DFT results

When antimony substituted for silicon at the (114)[11̄0] symmetrical tilt grain boundary in C11b-structured WSi₂ (substituting for Si 2.6 Å from the boundary plane, one solute atom per 0.82 nm²) is calculated with r2SCAN (remark: not checked against measurements), the segregation energy E_seg (zero: solute substituting in bulk WSi₂, negative: bound) is -0.18 eV.